Computed values

[r²SCAN] a-InGaZnO4 at a low density of 4.75 g/cm³, O atom (bonded to 1 In, 1 Ga and 1 Zn at 1.80 to 2.07 Å), quenched structure 1, no defects (remark: such values missed their lab check; a learned potential made the glass): electric quadrupole coupling constant C_Q of the O-17 nucleus = 5.20 MHz, asymmetry parameter η of the electric field gradient tensor = 0.30